Simulation summary

## TiSi2 (titanium disilicide) (#63), random distribution of silicon vacancies, 6.1 defects per 100 lattice sites, i.e. 9% of the Si sublattice
PBEsol results
typical distance from Ti to the nearest Ti: 3.19 Å
typical distance from Ti to the nearest Si: 2.53 Å
typical distance from Si to the nearest Si: 2.44 Å